Simulation summary

crystal  symmetry  system  theory  result
Co7Si  Im-3m, #229  double counting: fixed, kelvin: 600  PBEsol+DMFT at 600 K with a fixed double counting, paramagnetic  paramagnet's gap by DMFT 0.0 eV; mass enhancement by DMFT 3.1; electronic heat capacity coefficient γ by DMFT, per formula unit 281.1 mJ/(mol K²); paramagnet's largest lasting local moment along one axis by DMFT 1.3 μB; largest instantaneous local moment along one axis by DMFT 1.76 μB
Lu10Mn12AlC18  I-43m  double counting: fixed, kelvin: 600  PBEsol+DMFT at 600 K with a fixed double counting, paramagnetic  paramagnet's gap by DMFT 0.0 eV; mass enhancement by DMFT 1.5; electronic heat capacity coefficient γ by DMFT, per formula unit 69.9 mJ/(mol K²); paramagnet's largest lasting local moment along one axis by DMFT 0.4 μB; largest instantaneous local moment along one axis by DMFT 1.94 μB
FeNiP  P-62m, #189  double counting: fixed, kelvin: 600  PBEsol+DMFT at 600 K with a fixed double counting, paramagnetic  paramagnet's gap by DMFT 0.0 eV; mass enhancement by DMFT 2.1; electronic heat capacity coefficient γ by DMFT, per formula unit 27.2 mJ/(mol K²); paramagnet's largest lasting local moment along one axis by DMFT 0.8 μB; largest instantaneous local moment along one axis by DMFT 1.79 μB
CoPt2S4  Fd-3m  double counting: fixed, kelvin: 600  PBEsol+DMFT at 600 K with a fixed double counting, paramagnetic  paramagnet's gap by DMFT 0.0 eV; mass enhancement by DMFT 1.8; electronic heat capacity coefficient γ by DMFT, per formula unit 19.1 mJ/(mol K²); paramagnet's largest lasting local moment along one axis by DMFT 0.7 μB; largest instantaneous local moment along one axis by DMFT 1.61 μB
ZrMn6Ge5Si  P-6m2, #187  double counting: fixed, kelvin: 600  PBEsol+DMFT at 600 K with a fixed double counting, paramagnetic  paramagnet's gap by DMFT 0.0 eV; paramagnet's largest lasting local moment along one axis by DMFT 1.8 μB; largest instantaneous local moment along one axis by DMFT 2.54 μB
Be2MnO3  Cc, #9  double counting: following, kelvin: 600  PBEsol+DMFT at 600 K, paramagnetic  paramagnet's gap by DMFT 4.7 eV; paramagnet's largest lasting local moment along one axis by DMFT 4.8 μB; largest instantaneous local moment along one axis by DMFT 4.81 μB
NaLiFe2O4  Imma  double counting: following, kelvin: 600  PBEsol+DMFT at 600 K, paramagnetic  paramagnet's gap by DMFT 3.9 eV; paramagnet's largest lasting local moment along one axis by DMFT 4.7 μB; largest instantaneous local moment along one axis by DMFT 4.76 μB
FeB2O4  P-1, #2  double counting: following, kelvin: 600  PBEsol+DMFT at 600 K, paramagnetic  paramagnet's gap by DMFT 4.7 eV; paramagnet's largest lasting local moment along one axis by DMFT 3.9 μB; largest instantaneous local moment along one axis by DMFT 3.89 μB